[CeF(H2O)7]2+ in water, distorted dodecahedral, doublet
functional: ωB97M-V/SMD//B3LYP-D4 with no outer waters
Wiberg bond order from Ce to F: 0.75
lowest Wiberg bond order from Ce to water: 0.24
highest Wiberg bond order from Ce to water: 0.30